Crystal	Case	Method	Remark	Shift in the O K-edge absorption threshold with respect to the same atom without the defect [eV]	O K-edge XAS centroid shift vs. the same atom in the defect-free structure [eV]
amorphous multicomponent oxide with In, Ga and Zn cations in a mole ratio of 2:3:1	O atom (neighbours Ga at 1.81 Å (which has 4 O), Zn at 1.90 Å (4 O), Zn at 2.00 Å (3 O); 3.02 Å from the defect) at an O vacancy (charge 0; the missing O was bonded to 2 In, 1 Ga and 1 Zn; nearest metals Zn at 1.4 Å, In at 1.8 Å, In at 2.3 Å, Ga at 2.7 Å and Ga at 3.8 Å)	r²SCAN with a full core hole	such values missed their lab check; a learned potential made the glass	-0.48	0.05
amorphous In-Ga oxide (In:Ga = 1:5)	O atom (neighbours Ga at 1.93 Å (which has 4 O), Ga at 1.96 Å (4 O), Ga at 2.00 Å (5 O); 1.98 Å from the defect) at an O vacancy (charge +2; the missing O was bonded to 3 Ga; nearest metals Ga at 1.8 Å, Ga at 2.0 Å, Ga at 2.3 Å, Ga at 2.5 Å and Ga at 3.2 Å)	r²SCAN with a full core hole	such values missed their lab check; a learned potential made the glass; includes a lasting rearrangement of the glass	-0.24	-0.76
amorphous InGaZnO4 of low density (5.53 g/cm³)	O atom (neighbours Ga at 2.00 Å (which has 5 O), In at 2.11 Å (4 O), Zn at 2.14 Å (4 O), In at 2.26 Å (5 O); 2.76 Å from the defect) at an O vacancy (charge +2; the missing O was bonded to 2 In, 1 Ga and 1 Zn; nearest metals Ga at 2.0 Å, Zn at 2.0 Å, In at 2.2 Å, In at 2.7 Å and In at 2.8 Å)	r²SCAN with half a core hole	such values missed their lab check; a learned potential made the glass	0.21	-0.23
gallium zinc oxide (amorphous, 2 Ga per 1 Zn)	O atom (of a hydroxyl; neighbours Ga at 1.91 Å (which has 5 O), Zn at 1.93 Å (4 O); H at 0.984 Å; 0.98 Å from the defect) at interstitial H (charge +1; as a hydroxyl; nearest metals Ga at 2.4 Å, Ga at 2.5 Å, Zn at 2.5 Å, Ga at 2.6 Å and Ga at 3.4 Å)	LAK with a full core hole on r²SCAN geometries	such values missed their lab check; a learned potential made the glass; includes a lasting rearrangement of the glass	1.47	1.12
amorphous multicomponent oxide with In, Ga and Zn cations in a mole ratio of 1:1:2	O atom (neighbours In at 2.04 Å (which has 5 O), In at 2.12 Å (6 O), In at 2.23 Å (6 O), Zn at 2.25 Å (5 O); 3.05 Å from the defect) at an O vacancy (charge +2; the missing O was bonded to 2 In, 1 Ga and 1 Zn; nearest metals In at 2.3 Å, Zn at 2.5 Å, Ga at 2.8 Å, In at 2.8 Å and Ga at 3.0 Å)	r²SCAN with half a core hole	such values missed their lab check; a learned potential made the glass	-0.67	-0.01
amorphous multicomponent oxide with In, Ga and Zn cations in a mole ratio of 3:2:1	O atom (of a hydroxyl; neighbours Ga at 1.95 Å (which has 4 O), In at 2.20 Å (5 O), In at 2.35 Å (6 O); H at 0.990 Å; 0.99 Å from the defect) at interstitial H (charge +1; as a hydroxyl; nearest metals Ga at 2.4 Å, In at 2.5 Å, In at 2.8 Å, In at 2.9 Å and In at 3.0 Å)	r²SCAN with half a core hole	such values missed their lab check; a learned potential made the glass	1.97	1.40
amorphous In-Ga-Zn oxide (In:Ga:Zn = 1:3:2)	O atom (of a hydroxyl; neighbours Zn at 1.95 Å (which has 5 O), In at 2.10 Å (6 O); H at 0.983 Å; 0.98 Å from the defect) at interstitial H (charge +1; as a hydroxyl; nearest metals Zn at 2.3 Å, In at 2.6 Å, Ga at 2.8 Å, Zn at 2.9 Å and Ga at 2.9 Å)	r²SCAN with half a core hole	such values missed their lab check; a learned potential made the glass; includes a lasting rearrangement of the glass	2.29	1.25
amorphous multicomponent oxide with In, Ga and Zn cations in a mole ratio of 1:4:1	O atom (of a hydroxyl; neighbours Ga at 1.93 Å (which has 5 O), In at 2.30 Å (6 O); H at 0.967 Å; 0.97 Å from the defect) at interstitial H (charge +1; as a hydroxyl; nearest metals Ga at 2.4 Å, In at 2.8 Å, Ga at 2.8 Å, Ga at 3.0 Å and In at 3.1 Å)	r²SCAN with a full core hole	such values missed their lab check; a learned potential made the glass	1.88	1.11